We ran ωB97M-V//ωB97X-D3(BJ) on the gas-phase dissociative ionization e⁻ + In(O)Me → InO + CH3⁺ + 2 e⁻ (remark: not checked against measurements) and found that its thermochemical threshold energy at 0 K is 11.88 eV.
When the gas-phase dissociative electron attachment e⁻ + SiMe2(iBu) → SiMe2⁻ + iBu is calculated with r²SCAN-D4//ωB97X-D3(BJ) (remark: not checked against measurements), the thermochemical threshold energy at 0 K is 2.00 eV.
We ran PBE0-D3(BJ)//ωB97X-D3(BJ) on the gas-phase dissociative electron attachment e⁻ + AsCl2(NEtMe) → AsCl(NEtMe) + Cl⁻ (remark: not checked against measurements) and found that its thermochemical threshold energy at 0 K is -0.19 eV.
We ran PBE0-D3(BJ)//ωB97X-D3(BJ) on the gas-phase dissociative ionization e⁻ + GeMeF3 → GeMeF2 + F⁺ + 2 e⁻ (remark: not checked against measurements) and found that its thermochemical threshold energy at 0 K is 22.78 eV.
We ran B2GP-PLYP-D3(BJ)//ωB97X-D3(BJ) on the gas-phase dissociative electron attachment e⁻ + IrO2F2 → IrO2F⁻ + F (remark: not checked against measurements; spin-contaminated) and found that its thermochemical threshold energy at 0 K is -0.70 eV.
When the gas-phase dissociative ionization e⁻ + AlMe2F → AlMe2⁺ + F + 2 e⁻ is calculated with CCSD(T)//ωB97X-D3(BJ) (remark: not checked against measurements), the thermochemical threshold energy at 0 K is 13.13 eV.
When dissociative electron attachment to gas-phase TeO2 yielding O⁻ and TeO is calculated with r²SCAN-D4//ωB97X-D3(BJ) (remark: not checked against measurements), the thermochemical threshold energy at 0 K is 2.27 eV.
We ran CCSD(T)//ωB97X-D3(BJ) on the gas-phase dissociative ionization e⁻ + BCl(NH2) → B(NH2) + Cl⁺ + 2 e⁻ (remark: not checked against measurements) and found that its thermochemical threshold energy at 0 K is 16.50 eV.
We ran PBE0-D3(BJ)//ωB97X-D3(BJ) on the electron-induced heterolytic cleavage C2F3 → CF2C⁺ + F⁻ in the gas phase (parent molecule: trifluorovinyl radical) (remark: not checked against measurements) and found that its thermochemical threshold energy at 0 K is 12.21 eV.
We ran PBE0-D3(BJ)//ωB97X-D3(BJ) on dissociative electron ionisation of an isolated AlH2(CF3) molecule giving neutral AlH(CF3), H⁺ and 2 outgoing electrons (remark: not checked against measurements) and found that its thermochemical threshold energy at 0 K is 17.00 eV.
We ran B2GP-PLYP-D3(BJ)//ωB97X-D3(BJ) on the EI fragmentation ZrCl4(PH3) + e⁻ → [PH3]⁺ + ZrCl4 + 2e⁻ (gas phase) (remark: not checked against measurements) and found that its thermochemical threshold energy at 0 K is 10.20 eV.
We ran PBE0-D3(BJ)//ωB97X-D3(BJ) on the EI fragmentation W(CF3)F5 + e⁻ → [CF3]⁺ + WF5 + 2e⁻ (gas phase) (remark: not checked against measurements) and found that its thermochemical threshold energy at 0 K is 10.76 eV.
We ran B2GP-PLYP-D3(BJ)//ωB97X-D3(BJ) on the gas-phase dissociative electron attachment e⁻ + TaCl3(OtBu) → TaCl3 + OtBu⁻ (remark: not checked against measurements; a ground state's spin is unsure) and found that its thermochemical threshold energy at 0 K is 3.06 eV.
When the gas-phase dissociative electron attachment e⁻ + VOBr → VBr⁻ + O is calculated with CCSD(T)//ωB97X-D3(BJ) (remark: not checked against measurements; some of this molecule's thresholds have a large triples correction; a ground state's spin is unsure), the thermochemical threshold energy at 0 K is 5.46 eV.
We ran r²SCAN-D4//ωB97X-D3(BJ) on the gas-phase dissociative ionization e⁻ + W(OMe) → W⁺ + OCH3 + 2 e⁻ (remark: not checked against measurements; a ground state's spin is unsure) and found that its thermochemical threshold energy at 0 K is 11.41 eV.
When the gas-phase dissociative electron attachment e⁻ + AlMe2(OtBu) → AlMe(OtBu)⁻ + CH3 is calculated with B2GP-PLYP-D3(BJ)//ωB97X-D3(BJ) (remark: not checked against measurements), the thermochemical threshold energy at 0 K is 2.48 eV.
When dissociative electron ionisation of an isolated MgI(NH2) molecule giving neutral Mg(NH2), I⁺ and 2 outgoing electrons is calculated with ωB97M-V//ωB97X-D3(BJ) (remark: not checked against measurements), the thermochemical threshold energy at 0 K is 13.85 eV.
We ran ωB97M-V//ωB97X-D3(BJ) on the gas-phase dissociative ionization e⁻ + Me2CO → CH3C(O)CH2 + H⁺ + 2 e⁻ (parent molecule: acetone) and found that its thermochemical threshold energy at 0 K is 17.54 eV.
We ran CCSD(T)//ωB97X-D3(BJ) on dissociative electron attachment to gas-phase SbH2Br yielding Br⁻ and SbH2 (remark: not checked against measurements) and found that its thermochemical threshold energy at 0 K is -0.63 eV.
We ran CCSD(T)//ωB97X-D3(BJ) on the gas-phase dissociative electron attachment e⁻ + ZnCp → Zn + Cp⁻ (remark: not checked against measurements) and found that its thermochemical threshold energy at 0 K is -0.87 eV.
We ran CCSD(T)//ωB97X-D3(BJ) on the gas-phase dissociative electron attachment e⁻ + SiMe3(NHSiMe3) → SiMe2(NHSiMe3)⁻ + CH3 (remark: not checked against measurements) and found that its thermochemical threshold energy at 0 K is 2.84 eV.
We ran r²SCAN-D4//ωB97X-D3(BJ) on dissociative electron ionisation of an isolated BF(NH3) molecule giving neutral B(NH3), F⁺ and 2 outgoing electrons (remark: not checked against measurements) and found that its thermochemical threshold energy at 0 K is 24.58 eV.
When the electron-induced heterolytic cleavage LuOCl → LuO⁺ + Cl⁻ in the gas phase is calculated with CCSD(T)//ωB97X-D3(BJ) (remark: not checked against measurements), the thermochemical threshold energy at 0 K is 7.60 eV.
We ran r²SCAN-D4//ωB97X-D3(BJ) on BCl2⁻ formation by electron attachment to gas-phase BCl2Br with loss of a neutral bromine atom (remark: not checked against measurements) and found that its thermochemical threshold energy at 0 K is 3.08 eV.